DFT results

the coincidence interface of Al(111) with Al2-terminated α-Al2O3(0001) (matched at 3:1 surface cells, rotated by 30°, Al2O3 strained by 2.8% and 2.8%) was studied in r²SCAN+rVV10 (remark: not checked against measurements; an idealized interface; the interface's composition is only metastable), where its work of cleavage in Al, interfacial layer retained at the interface equals 1.97 J m⁻².

the coincidence interface of Al(111) with Ti(0001) (matched at 13:12 surface cells, rotated by 16.1°, Ti strained by 0.2% and 0.2%) was studied in r²SCAN+rVV10 (remark: not checked against measurements; an idealized interface; a lower structure may exist; the misfit has moved into the conductor), where its work of cleavage in Al, interfacial layer retained at the interface equals 2.25 J m⁻².